DFT results

| Formula | Symmetry | Theory | Net magnetic moment [μB/atom] |
|---|---|---|---|
| orthorhombic NbRhSb | Pnma, orthorhombic | r²SCAN | 0.00 |